r2SCAN+rVV10 predicts that TlPbGeCl5 in C2/c has a nearest-neighbour Ge–Cl distance of 2.36 angstrom, a nearest-neighbour Pb–Cl distance of 2.81 angstrom and a nearest-neighbour Tl–Cl distance of 3.03 angstrom.